Simulation summary

GaN(110) (F-43m) deposited on BeO(11-20) (P63mc)
functional: r2SCAN+rVV10
interfacial work of separation: 0.748 J/m²
minimum interfacial distance: 1.61 angstrom
dipole potential step across the interface: 0.0194 eV

Ti(0001) (P63/mmc) deposited on YOF(0001) (R-3m), fit 2
functional: r2SCAN+rVV10
remark: this method failed a lab check: work of separation
interfacial work of separation: 0.915 J/m²

V3B2(100) (P4/mbm) deposited on TiIr3(111) (Pm-3m)
functional: r2SCAN+rVV10
interfacial work of separation: 5.35 J/m²
minimum interfacial distance: 2.00 angstrom
contact potential Vc: -0.500 eV

ZrRu(111) (Pm-3m) deposited on Zr2Ni(110) (I4/mcm)
functional: r2SCAN+rVV10
interfacial work of separation: 5.02 J/m²
minimum interfacial distance: 2.35 angstrom
contact potential Vc: 0.511 eV

HgCdTe2(100) (P-4m2) [zincblende (110)] deposited on MoO3(100) (Pnma)
functional: r2SCAN+rVV10
interfacial work of separation: 0.198 J/m²
minimum interfacial distance: 3.18 angstrom
dipole potential step across the interface: -1.45 eV

ZnSe2(100) (Pa-3) deposited on Cu2CdSnTe4(001) (I-42m)
functional: r2SCAN+rVV10
interfacial work of separation: 0.553 J/m²
minimum interfacial distance: 2.42 angstrom
dipole potential step across the interface: 0.0485 eV

ZnSb(001) (Pbca) deposited on K2S3(110) (Cmc21)
functional: r2SCAN+rVV10
interfacial work of separation: 0.432 J/m²
minimum interfacial distance: 2.40 angstrom
dipole potential step across the interface: 1.53 eV

LuMg(100) (Pm-3m) deposited on WN(10-10) (P-6m2)
functional: r2SCAN+rVV10
interfacial work of separation: 3.46 J/m²
minimum interfacial distance: 2.11 angstrom
contact potential Vc: -1.86 eV

RbI(110) (Fm-3m) deposited on K3AuO(110) (Pm-3m), fit 2
functional: r2SCAN+rVV10
interfacial work of separation: 0.360 J/m²
minimum interfacial distance: 3.46 angstrom
dipole potential step across the interface: 0.474 eV

C2/c Cu6Sn5(100) on Pnma Ni2Si(001)
functional: r2SCAN+rVV10
interfacial work of separation: 2.73 J/m²
minimum interfacial distance: 2.37 angstrom
contact potential Vc: -0.0942 eV

Nb5Se4(100) (I4/m) deposited on BaF2(110) (Fm-3m)
functional: r2SCAN+rVV10
remark: this method failed a lab check: work of separation
interfacial work of separation: 0.136 J/m²

NbAs2(20-1) (C2/m) deposited on SmSF(001) (P4/nmm)
functional: r2SCAN+rVV10
remark: this method failed a lab check: work of separation
interfacial work of separation: 0.492 J/m²

P6/mmm NbB2(0001) on P63/mmc Ru(0001)
functional: r2SCAN+rVV10
interfacial work of separation: 5.83 J/m²
minimum interfacial distance: 2.51 angstrom
contact potential Vc: -0.524 eV

WC(11-20) (P-6m2) deposited on Si2N2O(100) (Cmc21)
functional: r2SCAN+rVV10
remark: this method failed a lab check: work of separation
interfacial work of separation: 2.84 J/m²

Fm-3m Pt(111) on P6/mmm ScB2(11-20), fit 4
functional: r2SCAN+rVV10
interfacial work of separation: 5.28 J/m²
minimum interfacial distance: 2.15 angstrom
contact potential Vc: 2.10 eV

BaAgP(0001) (P63/mmc) deposited on MoSe2(0001) (P63/mmc)
functional: r2SCAN+rVV10
interfacial work of separation: 0.631 J/m²
minimum interfacial distance: 3.27 angstrom
dipole potential step across the interface: -2.40 eV